Crystal	Space group	Theory	Result
Y3PdCu2	Cmmm	r²SCAN	width of hyperbolic range 0.00 eV; mean interband ε2 from 800 to 2500 nm 24
Y2RhPt3Ge4	P-4m2	r²SCAN	interband ε2 (3 eV) 11; interband ε2 (5 eV) 8.2